Computed values

With r2SCAN, we obtain for Pr<sub>2</sub>O<sub>2</sub>BrCl (P4mm) an electron eff. mass (ab plane) of 0.44 mₑ and a c-axis electron effective mass of 0.80 mₑ.

Calculations on Ba<sub>2</sub>TiTe<sub>4</sub> (P2<sub>1</sub>/m) with r²SCAN+rVV10 yield an effective electron mass in the b direction of 1.1 mₑ, an electron effective mass along a direction 17° from [001] of 1.6 mₑ and a conduction-band effective mass 17° off the bc-plane normal of 7.5 mₑ.

With r²SCAN+rVV10, we obtain for C<sub>16</sub>H<sub>12</sub>Cl<sub>4</sub>N<sub>2</sub> (P2<sub>1</sub>/c) an effective electron mass in the b direction of 12 mₑ and an effective mass of electrons along the crystallographic a axis of 31 mₑ.

Calculations on Ca5Si2N6 (C2/m) with r2SCAN yield an effective electron mass in the b direction of 0.40 mₑ, a conduction-band effective mass 17° off the bc-plane normal of 2.0 mₑ and an electron effective mass along a direction 17° from [001] of 14 mₑ.

Calculations on KTm2Cu3Se5 (Cmcm) with r2SCAN yield an effective mass of electrons along the crystallographic a axis of 0.24 mₑ, an effective electron mass in the b direction of 0.94 mₑ and a c-axis electron effective mass of 1.2 mₑ.

With r²SCAN+rVV10, we obtain for NaC6O2Br4 (P21/c) an effective electron mass in the b direction of 1.7 mₑ.

With r2SCAN, we obtain for Sr<sub>2</sub>AgO<sub>2</sub>Cl (R-3m) an electron eff. mass (ab plane) of 0.96 mₑ and a c-axis electron effective mass of 0.50 mₑ.

With r²SCAN+U, we obtain for La<sub>4</sub>Mn<sub>3</sub>TiO<sub>12</sub> (P-1) an electron m* at 8° relative to [110] of 0.52 mₑ, a m<sub>e</sub>* at 9° from the ab-plane normal of 1.2 mₑ and an electron m* at 8° relative to [1−10] of 1.6 mₑ.

With r2SCAN, we obtain for Ag<sub>2</sub>ScAlO<sub>4</sub> (P-3m1) an electron eff. mass (ab plane) of 0.97 mₑ and a c-axis electron effective mass of 0.28 mₑ.

Calculations on Y<sub>4</sub>N<sub>2</sub>Te<sub>2</sub>S (C2/m) with r2SCAN yield an effective electron mass in the b direction of 0.35 mₑ, an electron effective mass along a direction 19° from [100] of 1.4 mₑ and a m<sub>e</sub>* at 19° from the ab-plane normal of 3.6 mₑ.

Calculations on NiIrF6 (P-31c) with r²SCAN+U yield a c-axis electron effective mass of 6.0 mₑ.

With r2SCAN, we obtain for CaMgSnO<sub>4</sub> (Imma) an effective electron mass in the b direction of 0.31 mₑ, a c-axis electron effective mass of 0.37 mₑ and an effective mass of electrons along the crystallographic a axis of 0.45 mₑ.

With r2SCAN, we obtain for Na<sub>3</sub>LiRuO<sub>5</sub> (P-1) a m<sub>e</sub>* along [1−10] of 4.0 mₑ and a m<sub>e</sub>* at 8° from the ab-plane normal of 29 mₑ.

With r2SCAN, we obtain for LiNpBe2H8 (P-3m1) an electron eff. mass (ab plane) of 0.61 mₑ and a c-axis electron effective mass of 3.1 mₑ.

Calculations on Ca4ZnFe3Si8O24 (P2) with r²SCAN+U yield an electron m* at 15° relative to [10−1] of 0.51 mₑ, an effective electron mass in the b direction of 0.53 mₑ and an electron m* at 19° relative to [101] of 0.54 mₑ.

With r²SCAN+rVV10, we obtain for CsAgPuCl<sub>6</sub> (P-31c) an electron eff. mass (ab plane) of 40 mₑ.

With r²SCAN+U, we obtain for Cs<sub>2</sub>MnP<sub>2</sub>O<sub>7</sub> (Pnma) a c-axis electron effective mass of 0.48 mₑ, an effective electron mass in the b direction of 0.50 mₑ and an effective mass of electrons along the crystallographic a axis of 0.51 mₑ.

With r²SCAN+U+rVV10, we obtain for (NH4)2MoF6 (P-3m1) an electron eff. mass (ab plane) of 18 mₑ and a c-axis electron effective mass of 5.9 mₑ.

With r²SCAN+rVV10, we obtain for Cu2Au2Se7 (P-1) an electron effective mass along a direction 11° from [001] of 0.35 mₑ, an effective electron mass at 21° to the b* axis of 0.64 mₑ and an electron m* at 21° relative to [1−10] of 1.8 mₑ.

Calculations on PbV(OH)<sub>2</sub>F<sub>3</sub> (P-1) with r²SCAN+U+rVV10 yield an electron effective mass at 2° from the b axis of 22 mₑ.

Calculations on anticotunnite Na<sub>2</sub>S with r2SCAN yield a c-axis electron effective mass of 0.29 mₑ, an effective electron mass in the b direction of 0.29 mₑ and an effective mass of electrons along the crystallographic a axis of 0.30 mₑ.

With r2SCAN, we obtain for PtGaF6 (P-1) an electron m* at 7° relative to [01−1] of 2.7 mₑ, an electron m* at 4° relative to [011] of 4.5 mₑ and a conduction-band effective mass 3° off the bc-plane normal of 34 mₑ.

With r2SCAN, we obtain for Na4Cd3PuO8 (R-3m) an electron eff. mass (ab plane) of 6.3 mₑ and a c-axis electron effective mass of 22 mₑ.

With r²SCAN+U, we obtain for ZnFe<sub>2</sub>(SeO<sub>3</sub>)<sub>4</sub> (Pc) an effective mass of electrons along the crystallographic a axis of 35 mₑ and an effective electron mass in the b direction of 38 mₑ.